Tm5S7 (C2/m, No. 12) by r²SCAN (remark: 4f levels left out) -> calculated VBM–CBM gap 0.00 eV
NaSiAsS (Amm2) by r²SCAN+rVV10 -> calculated VBM–CBM gap 0.00 eV
V2Mo2O11 (P1) by DD-r²SCANH with spin-orbit coupling -> calculated VBM–CBM gap 2.94 eV
GeS2 (Ibam, No. 72) by HSE06+D3 -> calculated VBM–CBM gap 2.93 eV [experiment: GeS2 (phase not stated): band gap 3.4 eV]
LiNbWO6 (R3, No. 146) by r²SCANh -> calculated VBM–CBM gap 5.03 eV
LiSn2N3 (Cmc21, No. 36) by r²SCAN -> calculated VBM–CBM gap 1.28 eV
Zn4Te3S (Pmn21) by r²SCANh -> calculated VBM–CBM gap 2.42 eV
ZnPt3O6 (Cmmm) by r²SCAN+U -> calculated VBM–CBM gap 0.55 eV